Crystal & System & Method & Result \\
\hline
gas-phase conversion of AlH(CH$_3$)$_2$ to Al(CH$_3$)$_2$Cl via protonolysis by HCl with release of H$_2$ & - & ωB97X-D3(BJ) & Al-Cl distance (new bond in the first product) 2.11 Å; Al-Cl Mayer bond order (new bond in the first product) 1.14; Hirshfeld charge on the Al in the first product 0.58 e; H-H distance (new bond in the second product) 0.76 Å; H-H Mayer bond order (new bond in the second product) 1.00 \\
an intermediate of the gas-phase ligand exchange CuCl + Al(CH3)3 → Cu(CH3) + Al(CH3)2Cl & singlet, with both the old and the new bonds & ωB97X-D3(BJ) & Al-Cl distance (bond that the reaction forms) 2.38 Å; Al-Cl Mayer bond order (bond that the reaction forms) 0.55 \\
the product complex of the gas-phase ligand exchange WOCl4 + AlI3 → WOCl3I + AlClI2 & singlet & ωB97X-D3(BJ) & Al-Cl distance (bond that the reaction forms) 2.19 Å; Al-Cl Mayer bond order (bond that the reaction forms) 0.83 \\
product complex of the gas-phase ligand exchange TiCl4 + Al(N(CH3)2)3 → Ti(N(CH3)2)Cl3 + Al(N(CH3)2)2Cl & singlet spin state & ωB97X-D3(BJ) & Al-Cl distance (bond that the reaction forms) 2.13 Å; Al-Cl Mayer bond order (bond that the reaction forms) 1.10 \\
gaseous AlCl2(NHiPr) & - & PBE0-D3(BJ) & Al-Cl distance (centre to ligand) 2.083 Å; Al-N distance (centre to ligand) 1.746 Å; intrinsic atomic orbital charge on the central Al 1.09 e; Bader charge on the central Al 2.41 e \\
the transition state of the gas-phase ligand exchange RhCl(PF3)2 + Al(CH3)3 → Rh(CH3)(PF3)2 + Al(CH3)2Cl & singlet path, step 1 of 2 & ωB97X-D3(BJ) & Al-Cl distance (bond that the reaction forms) 3.09 Å; Al-Cl Mayer bond order (bond that the reaction forms) 0.07 \\
transition state for gas-phase ligand exchange between WCl$_6$ and AlI$_3$ to give WCl$_5$I and AlClI$_2$ & along the singlet reaction coordinate & ωB97X-D3(BJ) & Al-Cl distance (forming bond) 2.29 Å; Al-Cl Mayer bond order (forming bond) 0.64 \\
transition state for gas-phase ligand exchange between SiHCl$_3$ and AlI$_3$ to give SiHCl$_2$I and AlClI$_2$ & along the singlet reaction coordinate & ωB97X-D3(BJ) & Al-Cl distance (forming bond) 2.27 Å; Al-Cl Mayer bond order (forming bond) 0.68 \\
bimolecular gas-phase exchange AlCl3 + SiH(CH3)3 → AlHCl2 + SiCl(CH3)3 & - & ωB97X-D3(BJ) & Al-Cl distance (reacting bond in the first reactant) 2.07 Å; Al-Cl Mayer bond order (reacting bond in the first reactant) 1.27; Hirshfeld charge on the Al in the first reactant 0.54 e; Si-H distance (reacting bond in the second reactant) 1.49 Å; Si-H Mayer bond order (reacting bond in the second reactant) 0.94; Hirshfeld charge on the Si in the second reactant 0.36 e \\
gaseous AlClI⁺ & singlet, cation of: chloroiodoaluminium & ωB97X-D3(BJ) & Al-Cl distance 2.001 Å; Al-I distance 2.330 Å; Cl-Al-I angle 180 degrees \\
transition state for gas-phase ligand exchange between Al(CH$_3$)$_2$Cl and Si$_2$H$_6$ to give AlH(CH$_3$)$_2$ and SiH$_3$SiH$_2$Cl & along the singlet reaction coordinate & ωB97X-D3(BJ) & Al-Cl distance (breaking bond) 2.29 Å; Al-Cl Mayer bond order (breaking bond) 0.61; Si-H distance (breaking bond) 1.72 Å; Si-H Mayer bond order (breaking bond) 0.44; Al-H distance (forming bond) 1.68 Å; Al-H Mayer bond order (forming bond) 0.46 \\
intermediate in the gas-phase ligand-exchange reaction TiCl$_4$ + Al(C$_2$H$_5$)$_3$ → Ti(C$_2$H$_5$)Cl$_3$ + Al(C$_2$H$_5$)$_2$Cl & singlet spin state, old bonds retained alongside the new & ωB97X-D3(BJ) & Al-Cl distance (bond that the reaction forms) 2.20 Å; Al-Cl Mayer bond order (bond that the reaction forms) 0.79 \\
gaseous AlCl2 & name: aluminium dichloride & ωB97X-D3(BJ) & Al-Cl distance (center to ligand) 2.098 Å; Cl-Al-Cl angle 118 degrees \\
gaseous AlCl(NEt2)⁺ & singlet, cation of: chloro(diethylamido)aluminium & ωB97X-D3(BJ) & Al-Cl distance 2.019 Å; Al-N distance 1.718 Å; Cl-Al-N angle 167 degrees \\
gaseous AlCl2(NMe2)⁻ & doublet, anion of: dichloro(dimethylamido)aluminium & ωB97X-D3(BJ) & Al-Cl distance (center to ligand) 2.212 Å; Al-N distance 1.833 Å; Cl-Al-Cl angle 109 degrees; Cl-Al-N angle 107 degrees \\
exit-channel complex of the gas-phase SnCl$_4$ + AlH(CH$_3$)$_2$ → SnHCl$_3$ + Al(CH$_3$)$_2$Cl ligand exchange & singlet spin state & ωB97X-D3(BJ) & Al-Cl distance (bond that the reaction forms) 2.21 Å; Al-Cl Mayer bond order (bond that the reaction forms) 0.81 \\
intermediate in the gas-phase ligand-exchange reaction YCl$_3$ + Al(CH$_3$)$_3$ → Y(CH$_3$)Cl$_2$ + Al(CH$_3$)$_2$Cl & singlet spin state, old bonds retained alongside the new & ωB97X-D3(BJ) & Al-Cl distance (bond that the reaction forms) 2.36 Å; Al-Cl Mayer bond order (bond that the reaction forms) 0.50 \\
transition state for gas-phase ligand exchange between SiHCl$_3$ and AlH$_3$ to give SiH$_2$Cl$_2$ and AlH$_2$Cl & along the singlet reaction coordinate & ωB97X-D3(BJ) & Al-Cl distance (forming bond) 2.42 Å; Al-Cl Mayer bond order (forming bond) 0.42 \\
intermediate in the gas-phase ligand-exchange reaction MoOCl$_3$ + AlH(CH$_3$)$_2$ → MoH(O)Cl$_2$ + Al(CH$_3$)$_2$Cl & doublet, with both the old and the new bonds & ωB97X-D3(BJ) & Al-Cl distance (bond that the reaction forms) 2.27 Å; Al-Cl Mayer bond order (bond that the reaction forms) 0.61 \\